DFT results

r2SCAN meta-GGA run on rhombohedral intermetallic Ba3Rh7In2 (R-3m) finished: mean Bader atomic volume of barium = 22.8 Å3, mean Bader atomic volume of rhodium = 20.2 Å3, mean Bader atomic volume of indium = 17.2 Å3
r2SCAN meta-GGA run on Hf6IrN (P-1) finished: mean Bader atomic volume of hafnium = 17.9 Å3, mean Bader atomic volume of iridium = 30.5 Å3, mean Bader atomic volume of nitrogen = 11.4 Å3
r2SCAN meta-GGA run on tetragonal barium palladium indium silicide BaPdInSi2 (I4mm) finished: mean Bader atomic volume of barium = 25.3 Å3, mean Bader atomic volume of palladium = 22.7 Å3, mean Bader atomic volume of indium = 23.5 Å3, mean Bader atomic volume of silicon = 20.5 Å3
r2SCAN meta-GGA run on MgCN2 (R-3m) finished: mean Bader atomic volume of magnesium = 5.0 Å3, mean Bader atomic volume of carbon = 6.0 Å3, mean Bader atomic volume of nitrogen = 16.2 Å3